Calculated properties

Compound  Space group  System  Functional  Remark  Result
AgF$_{6}$Rb$_{2}$Sc  R$\bar{3}$, No. 148  Cd$_{Sc}$, 1 in 4  GAM  -  total spin magnetic moment of the cell 0.998 Bohr magnetons; maximum site-projected spin moment 0.207 Bohr magnetons
Ba$_{3}$In$_{2}$O$_{5}$Se  P4/mmm, No. 123  P$_{Se}$, 1 in 4  GGA-PBEsol  -  total spin magnetic moment of the cell 1 Bohr magnetons; maximum site-projected spin moment 0.685 Bohr magnetons
CoC4N6  Pnnm  Se substituting for N (next to 1 C), 1 in 24  EV93  -  total spin magnetic moment of the cell 5.003 Bohr magnetons; maximum site-projected spin moment 1.582 Bohr magnetons
layered lithium niobite  -  Pt$_{Nb}$, 1 in 8  r2SCAN+D3(BJ)-ATM  -  total spin magnetic moment of the cell 1 Bohr magnetons; maximum site-projected spin moment 0.107 Bohr magnetons
β-bismuth tantalate  -  Ru$_{Ta}$ (site 1 of 2), 1 in 4  r²SCAN  -  total spin magnetic moment of the cell 3 Bohr magnetons
In$_{4}$O$_{12}$Sn$_{3}$  P1, No. 1  Mg$_{In}$ (site 3 of 4), 1 in 8  r²SCAN  -  total spin magnetic moment of the cell 1 Bohr magnetons; maximum site-projected spin moment 0.436 Bohr magnetons
NbCo4Cu  F-43m  Zn substituting for Co, 1 in 16  r2SCAN+rVV10  doubtful  total spin magnetic moment of the cell 20.2 Bohr magnetons
two-layer pseudowollastonite (calcium metasilicate)  -  Zn$_{Si}$ (site 2 of 2), 1 in 6  r2SCAN+rVV10  -  total spin magnetic moment of the cell 2 Bohr magnetons; maximum site-projected spin moment 0.791 Bohr magnetons
N$_{6}$Zn  P1, No. 1  C$_{N}$ (site 5 of 8), 1 in 24  r²SCAN  -  total spin magnetic moment of the cell 1 Bohr magnetons; maximum site-projected spin moment 0.300 Bohr magnetons
AgFRaS  P4/nmm, No. 129  Hg$_{Ag}$, 1 in 8  N12  doubtful: the moment doesn't fit the electron count, so bands are partly filled on this k-mesh  total spin magnetic moment of the cell 0.834 Bohr magnetons; maximum site-projected spin moment 0.157 Bohr magnetons
stannite Cu2CdSiTe4  I-42m  Sb substituting for Cd, 1 in 4  DFT-LDA  doubtful  total spin magnetic moment of the cell 0.160 Bohr magnetons; maximum site-projected spin moment 0.084 Bohr magnetons
beta-lutetium pyrosilicate  -  Cd$_{Lu}$, 1 in 6  BLYP  -  total spin magnetic moment of the cell 1 Bohr magnetons; maximum site-projected spin moment 0.178 Bohr magnetons
vanadyl phosphate (VPO$_{5}$)  -  Va$_{V}$ (q = 0) in a sheet, 28-atom cell  r2SCAN+D3(BJ)  -  total spin magnetic moment of the cell 1 Bohr magnetons; maximum site-projected spin moment 0.340 Bohr magnetons
Al$_{4}$As$_{6}$BIn  P3m1, No. 156  Ti$_{In}$, 1 in 4  PBE0-1/3  doubtful: the k-mesh, or the interpolation on it, may be too coarse  total spin magnetic moment of the cell 0.500 Bohr magnetons; maximum site-projected spin moment 0.542 Bohr magnetons
GeLa$_{2}$NiO$_{6}$  C2/m, No. 12  In$_{Ge}$, 1 in 4  GGA-PBEsol  not the ground state  total spin magnetic moment of the cell 7 Bohr magnetons; maximum site-projected spin moment 1.484 Bohr magnetons
AlCrFeHf  F$\bar{4}$3m, No. 216  B$_{i}$ (q = 0), 32-atom cell  r²SCAN  doubtful  total spin magnetic moment of the cell 25 Bohr magnetons; maximum site-projected spin moment 3.226 Bohr magnetons
K$_{3}$NbO$_{9}$Ta$_{2}$  Cmmm, No. 65  Vac$_{Ta}$ (q = 0), 30-atom cell  optB86b-vdW  -  total spin magnetic moment of the cell 4.999 Bohr magnetons; maximum site-projected spin moment 0.832 Bohr magnetons
germanium (Ge)  P$\bar{3}$m1, No. 164  vanadium on a lattice site, 1 in 36  B3LYP  doubtful: the run may have ended in a false, metastable or unconverged electronic or spin state  total spin magnetic moment of the cell 5 Bohr magnetons; maximum site-projected spin moment 2.395 Bohr magnetons
BiCuSr  P6$_{3}$/mmc, No. 194  Co$_{Cu}$, 1 in 8  r²SCAN  doubtful: the moment doesn't fit the electron count, so bands are partly filled on this k-mesh  total spin magnetic moment of the cell 1.778 Bohr magnetons; maximum site-projected spin moment 1.851 Bohr magnetons
AlLaO$_{8}$Ta$_{2}$  Cm, No. 8  Vac$_{Al}$ (q = 0), 48-atom cell  r²SCAN  -  total spin magnetic moment of the cell 1 Bohr magnetons; maximum site-projected spin moment 0.754 Bohr magnetons
Br$_{4}$Rb$_{2}$Se  I4/mmm, No. 139  Te$_{Br}$, 1 in 16  DFT-LDA  -  total spin magnetic moment of the cell 1 Bohr magnetons; maximum site-projected spin moment 0.574 Bohr magnetons
CaGe$_{2}$MnO$_{7}$  C2, No. 5  vanadium at the germanium position, 1 in 6  r²SCAN  -  total spin magnetic moment of the cell 10 Bohr magnetons; maximum site-projected spin moment 3.386 Bohr magnetons
N$_{2}$NaTa  I$\bar{4}$2d, No. 122  Vac$_{Na}$ (q = 0), 32-atom cell  revPBE0  -  total spin magnetic moment of the cell 1 Bohr magnetons
fluorite calcium fluoride  -  Hf$_{Ca}$, 1 in 8  r²SCAN  -  total spin magnetic moment of the cell 2 Bohr magnetons